Simulation summary

| Compound | Symmetry | Case | Method | Remark | Result |
|---|---|---|---|---|---|
| F-terminated α-Al2O3(0001) (10.2 F/nm²) | - | top Al atom (originally bonded to 3 F and 3 O) carrying 2 Cl (the surface has 2 F fewer), in a rebuilt form of the surface, 1.37 nm² cell | r2SCAN+rVV10 | a state may be metastable; the surface has many rebuilt forms, and lower ones may exist | outward displacement of the Al atom 0.02 Å |
| the gas-phase ligand exchange TiCpCl3 + Al(CH3)3 → Ti(CH3)Cl3 + Al(CH3)2Cp | - | - | ωB97X-D3(BJ) | - | Ti-C distance (reacting bond in the first reactant) 2.32 Å; Ti-C Mayer bond order (reacting bond in the first reactant) 2.13; Hirshfeld charge on the Ti in the first reactant 0.35 e; Al-C distance (reacting bond in the second reactant) 1.96 Å; Al-C Mayer bond order (reacting bond in the second reactant) 1.05; Hirshfeld charge on the Al in the second reactant 0.59 e |
| NbN (niobium nitride) | #225 | in tension along [211], other stresses relaxed | DFT (r2SCAN) | in r2SCAN the structure is unstable, or nearly so, even before it's strained | transverse strain (perpendicular to the load and to [01-1], at 27.5% tensile strain) -9.9 % |
| CoCl2(10-14) with one added CoCl2 unit | - | reaction Co(Me2amd)* + Cl* → CoCl(Me2amd)(g) (Me2amd = N,N'-dimethylacetamidinate) at the added Co atom (originally bonded to 4 Cl), 1.49 nm² cell | r2SCAN+rVV10 | not checked against measurements; another spin state is close in energy | desorption energy of the etch product 2.00 eV |
| wurtzite gallium nitride | #186 | Sc-Al pair (Sc_Ga–Al_Ga), charge 0, atom: Sc with 4 N at 2.06 to 2.07 Å, part of the defect | PBEsol ΔSCF on r2SCAN geometries | such values missed their lab check, which had only other elements | core-level Sc 2p binding-energy shift (relative to Sc on Ga's site at charge 0) 0.03 eV |
| Mo2C (dimolybdenum carbide) | #60 | V_Mo–F complex, F next to 3 Mo and 1 C, including the vacancy's formation, F taken from HF with release of H2, removed Mo referred to the pure element | RPBE on rescaled r2SCAN geometries | not checked against measurements | solution energy (without zero-point energy) 3.88 eV; solution energy (with zero-point energy from r2SCAN) 3.83 eV |
| Ge(111)-H surface (one H on each top Ge atom) at an adsorbed HCl coverage of 4.8 per nm² | - | 1.25 nm² cell | r2SCAN+rVV10 | a rebuilt layer, which a real surface needn't reach | mean Bader charge before the modification (lifted surface Ge bonded to 1 Cl of the added atoms) 0.00 e; mean Bader charge after the modification (lifted surface Ge bonded to 1 Cl of the added atoms) 0.47 e; mean length of the intact back bonds to Ge before the modification (lifted surface Ge bonded to 1 Cl of the added atoms) 2.438 Å; mean length of the intact back bonds to Ge after the modification (lifted surface Ge bonded to 1 Cl of the added atoms) 2.439 Å |
| Al* on Ru(0001) with 13.8 pre-adsorbed Al* per nm² | - | 1.02 nm² cell | rev-vdW-DF2 | this method missed its lab check on clean surfaces; the surface itself rearranges | formation energy (against Al(s)) -0.36 eV; change in adsorption energy from the clean surface (positive if weaker) 0.47 eV |
| rutile germanium dioxide | - | Ga-As pair (Ga_Ge–As_Ge), charge 0 | DFT (r2SCAN) | such values missed their lab check | initial-state Ge 2p binding-energy shift from the perfect crystal (one atom 4.3 Å from the defect's centre, the lower in value of 2 sorts there) -0.27 eV; initial-state Ge 2p binding-energy shift from the perfect crystal (one atom 4.3 Å from the defect's centre, the higher in value of 2 sorts there) 0.21 eV |
| NH2/NH-terminated β-Si3N4(0001) (6.0 and 6.0 nm⁻², respectively) | - | reaction N-H* + GeF4 → N-GeF3* + HF (first ligand exchange), 1.50 nm² cell | r2SCAN+rVV10 | - | zero-point correction to the activation barrier (from the adsorbed state) -0.15 eV; zero-point correction to the transition-state energy (relative to the separated reactants) -0.08 eV; zero-point correction to the adsorption energy before reaction 0.08 eV; zero-point correction to the reaction energy (from the separated reactants to the separated products) -0.09 eV |
| α-cristobalite SiO2(101) surface with 4.9 single silanol groups per nm² | - | C atom (in C12H21O5Ti; bonded to O and 3 C; one of 2 alike) of the adsorbed product of the step O-Ti(C5Me5)(OMe)2* + O3 → O-Ti(OMe)2(C5Me5O3)* (earlier: Ti(C5Me5)(OMe)3 binds at O-H and loses OMe as MeOH), coverage 0.61 per nm² | PBEsol ΔSCF on r2SCAN+rVV10 geometries | its lab check passed, but had no case like this; the product may have lower forms | core-level C 1s binding energy (from the vacuum level of the adsorbate-free surface, calibrated to one measured line) 291.93 eV |
| gaseous HfCp(OMe)2 | - | name: (cyclopentadienyl)dimethoxohafnium | binary-encounter-Bethe (BEB) theory on G0W0 levels//ωB97X-D3(BJ) | not checked against measurements | total electron-impact ionization cross section at 8 eV 0.690 Å²; total electron-impact ionization cross section at 10 eV 1.50 Å²; total electron-impact ionization cross section at 12 eV 3.09 Å²; total electron-impact ionization cross section at 15 eV 5.88 Å²; total electron-impact ionization cross section at 20 eV 11.6 Å²; total electron-impact ionization cross section at 30 eV 19.6 Å² |
| glassy TiSi2O6 | - | reaction Si-O + NH3 → Si-NH2 + H-O of one molecule with one Si-O bond, at one 1.64 Å bond picked for a low transition state, with the attacked Si bonded to 4 O, and the leaving O to 1 Si and 1 Ti at an angle of 140° to the bond | rev-vdW-DF2 on r2SCAN+rVV10 geometries | barely checked against measurements; a learned potential made the glass; probably about 0.2 eV too low, to judge by coupled cluster on molecules; the search is unsure in glasses with a metal | transition-state energy (relative to the free gas and the empty glass) -0.13 eV |
| the reaction Hf(CH3O)(MeCp)2(CH3)(NH3)* → Hf(CH3O)(MeCp)2(NH3)* + CH3* on Hf/N-terminated HfN(100) | - | - | r2SCAN+rVV10//rev-vdW-DF2 | this method puts whole depositions too far uphill | reaction energy (each species adsorbed separately) 0.43 eV |
| exchange reaction MoF5(g) + SiH2Cl2(g) → MoHF4(g) + SiHCl2F(g) | - | - | PBE0-D3(BJ)//ωB97X-D3(BJ) | not checked against measurements | reaction enthalpy at 298 K -49.8 kJ/mol |
| wurtzite ZnO co-doped with Na (8.33% of cation sites) and In (8.33% of cation sites) | - | stress-free, one quasi-random Zn40Na4In4O48 cell, uniform polarization reversal through the layered hexagonal structure | DFT (r2SCAN) | not checked against measurements | switching barrier 70.5 meV per formula unit; energy of the reversed state relative to the start, with the dopants left in place 7.0 meV per formula unit; spontaneous polarization (half the charge switched along c) 77.6 μC/cm² |